DFT results

Ba3Hf2MoO9 (barium hafnium molybdenum oxide) in #12 by r2SCAN+U → nearest-neighbour bond length d(Mo–O) 2.02 angstrom, nearest-neighbour bond length d(Hf–O) 2.06 angstrom, nearest-neighbour bond length d(Ba–O) 2.88 angstrom
Ba3Rh2RuO9 (barium rhodium ruthenium oxide) in #160 by DFT (r2SCAN) → magnetic moment 0.1 μB per atom
ordered Mg2.5Zn0.5N2 in #59, p-type transport by r2SCAN + spin-orbit coupling → S (900 K, doping 1e+18 cm⁻³) 773 μV/K, S (900 K, doping 1e+19 cm⁻³) 576 μV/K, S (900 K, doping 1e+20 cm⁻³) 378 μV/K, S (900 K, doping 1e+21 cm⁻³) 181 μV/K
RhAsTe in P213, holes by HSE06 + spin-orbit coupling → S (300 K, doping 1e+18 cm⁻³) 502 μV/K, S (300 K, doping 1e+19 cm⁻³) 308 μV/K, S (300 K, doping 1e+20 cm⁻³) 146 μV/K, S (300 K, doping 1e+21 cm⁻³) 50 μV/K